At the PBEsol level, orthorhombic Zr2Zn3(001) (Cmcm, no. 63) (6.3 Å film) shows a density of states N(E) averaged over approximately EF ± 0.2 eV of 1.050 states/eV per atom.
According to HSE06, CrMo2CN2 (P-6m2) has a density of states N(E) averaged over approximately EF ± 0.2 eV of 0.414 states/eV per atom.
According to PBEsol, rhombohedral MgScS2 (R-3m, no. 166) has a density of states N(E) averaged over approximately EF ± 0.2 eV of 0.416 states/eV per atom, an average Fermi velocity of 4.696 10⁵ m/s, a GH of 57.35 GPa, a modulus of elasticity (Hill average) of 142.1 GPa, a second-order elastic constant C11 of 165.4 GPa and a second-order elastic constant C12 of 48.71 GPa.
At the LDA level, tetragonal LaRu2Si2N(100) (I4/mmm, no. 139) (10.2 Å film) shows a density of states N(E) averaged over approximately EF ± 0.2 eV of 0.418 states/eV per atom.
At the LDA level, tetragonal Zr4AuGe(101) (P4/mcc, no. 124) (6.3 Å film) shows a density of states N(E) averaged over approximately EF ± 0.2 eV of 1.279 states/eV per atom.
According to EV93, tetragonal MgScZr(100) (I4mm, no. 107) (8.0 Å film) has a density of states N(E) averaged over approximately EF ± 0.2 eV of 1.047 states/eV per atom.
According to PBEsol, tetragonal U2Ir2Sn(100) (P4/mbm, no. 127) (11.4 Å film) has a density of states N(E) averaged over approximately EF ± 0.2 eV of 2.220 states/eV per atom, a spin polarization around the Fermi energy of 60.08 % and a largest atomic spin magnetic moment of 1.917 μ_B.
According to WC, tetragonal Nb2Mo(001) (I4/mmm, no. 139) (14.6 Å film) has a density of states N(E) averaged over approximately EF ± 0.2 eV of 1.033 states/eV per atom.
According to EV93, monoclinic Ba2Cu2BiS5(010) (C2/m, no. 12) (4.0 Å film) has a density of states N(E) averaged over approximately EF ± 0.2 eV of 0.529 states/eV per atom.
According to SG4, hexagonal Hf3IrAu2Al3(10-10) (P-62m, no. 189) (5.8 Å film) has a density of states N(E) averaged over approximately EF ± 0.2 eV of 0.787 states/eV per atom.
At the HSE06+D3(BJ) level, a sheet of Hf3TaS2Se6 (P2/m) (1 layer) (remark: doubtful) shows a density of states N(E) averaged over approximately EF ± 0.2 eV of 0.253 states/eV per atom.
At the r²SCAN level, a (100)-oriented slab of ZrPd2Al5 (about 10 Å thick (on the ordered crystal's own axes), with Cd for the outermost Al) shows a density of states N(E) averaged over approximately EF ± 0.2 eV of 0.480 states/eV per atom.
At the LDA level, a two-dimensional (2D) nanosheet of monoclinic VSnS4 (P2/c, no. 13) (2 layers) shows a density of states N(E) averaged over approximately EF ± 0.2 eV of 0.347 states/eV per atom and a largest atomic spin magnetic moment of 0.893 μ_B.
According to PBEsol, a (11-20)-oriented slab of palladium diselenide (about 8 Å thick, with Pt for the outermost Pd) has a density of states N(E) averaged over approximately EF ± 0.2 eV of 0.666 states/eV per atom.
At the r2SCAN+SOC level, cubic Cs2TaBr6(110) (Fm-3m, no. 225) (11.3 Å film) shows a density of states N(E) averaged over approximately EF ± 0.2 eV of 1.050 states/eV per atom.
At the LDA+SOC level, orthorhombic neptunium(001) (Pnma, no. 62) (3.5 Å film) shows a density of states N(E) averaged over approximately EF ± 0.2 eV of 4.745 states/eV per atom.
At the HSE06 level, monoclinic La2PdAl2(110) (C2/m, no. 12) (8.4 Å film) shows a density of states N(E) averaged over approximately EF ± 0.2 eV of 0.572 states/eV per atom.
At the PBEsol level, the (001) surface of YNiAu (P21/c) (3.4 Å film) shows a density of states N(E) averaged over approximately EF ± 0.2 eV of 0.672 states/eV per atom.
At the PBEsol level, cubic Li2CdTl (F-43m, no. 216) shows a density of states N(E) averaged over approximately EF ± 0.2 eV of 0.253 states/eV per atom and an average Fermi velocity of 11.00 10⁵ m/s.
At the HSE12 level, tetragonal Cu8Si(100) (I4/mmm, no. 139) (7.5 Å film) shows a density of states N(E) averaged over approximately EF ± 0.2 eV of 0.239 states/eV per atom.
According to PBEsol, hexagonal RhZn2Ga(0001) (P6_3/mmc, no. 194) (15.8 Å film) has a density of states N(E) averaged over approximately EF ± 0.2 eV of 0.467 states/eV per atom.
According to HSE06, hexagonal Mn2Ge (P6_3/mmc, no. 194) has a density of states N(E) averaged over approximately EF ± 0.2 eV of 0.313 states/eV per atom, a spin polarization around the Fermi energy of -26.26 % and a largest atomic spin magnetic moment of 3.506 μ_B.
At the rVV10 level, a two-dimensional (2D) nanosheet of tetragonal MnRuSe2 (P-4m2, no. 115) (1 layer) shows a density of states N(E) averaged over approximately EF ± 0.2 eV of 0.539 states/eV per atom, a spin polarization around the Fermi energy of -9.19 % and a largest atomic spin magnetic moment of 2.636 μ_B.
According to LDA, a two-dimensional (2D) nanosheet of monoclinic Pt4SSe4Te3 (Pm, no. 6) (2 layers) has a density of states N(E) averaged over approximately EF ± 0.2 eV of 0.271 states/eV per atom.